Formula; Method; log10(kf/s⁻¹) at 200 °C; log10(kf/s⁻¹) at 300 °C; log10(kf/s⁻¹) at 400 °C; log10 of the reverse rate constant in s⁻¹ at 300 °C, per site at unit coverages
CCCHCHCO* dissociation to CCHCHCC* + O* at the (100) surface of iridium; harmonic transition-state theory on RPBE//rev-vdW-DF2; 1.4; 3.3; 4.6; 7.5